Calculated properties

compound  symmetry  method  formation energy per atom [eV/atom]
Bi1 Ce2 N1  P4/nmm  r2SCAN+rVV10  -1.4
Ni1 Pt2 Ta1  Pmmn  DFT-r2SCAN  -0.7
Cd1 Hg2 Mg1 Se4  I-42m  r2SCAN+rVV10  -0.6
Rb2 S3 Zr1  Cmcm  r2SCAN+rVV10  -1.7
O4 Po1 Pu1  I41/amd  DFT-r2SCAN  -2.3
Ru1 Sc3  Pnma  DFT-r2SCAN  -0.4
Ce1 Mo1 Na1 O4  Imma  r2SCAN+U  -2.6
SrPdZn11  C2/m  DFT-r2SCAN  -0.2
Cu1 Nb1 Pt1 Ru1  Pmmm  DFT-r2SCAN  -0.4
Al1 C4 Zr6  Cmcm  DFT-r2SCAN  -0.9
Ca2 Ga1 Sn4  I4/mmm  DFT-r2SCAN  -0.3
C12H26O2  P21/c  r2SCAN+rVV10  -0.3
Bi1 In1 Zr6  Amm2  DFT-r2SCAN  -0.3
As4 Mg1 Ru6  P-6m2  DFT-r2SCAN  -0.3
Cu1 La2 Zn16  R3m  DFT-r2SCAN  -0.3
Ag5 Cl8 Cu1  I-4  r2SCAN+U+rVV10  -0.6
Al5 Hf1 Rh1  P4/mmm  DFT-r2SCAN  -0.6
ZrNi9Al2  P4/mmm  DFT-r2SCAN  -0.4
B1 Ni2 Sc1  P6222  DFT-r2SCAN  -0.6
La3Ag5  Fdd2  DFT-r2SCAN  -0.2
Hf1 O8 P2 Sr1  C2/c  DFT-r2SCAN  -3.1
K2 Si1 Zn1  Cmcm  DFT-r2SCAN  -0.1
Au1 Bi1 Cl6 Na2  P1  r2SCAN+rVV10  -1.4
Cl3 Cu1 Na1  P-1  r2SCAN+U+rVV10  -1.3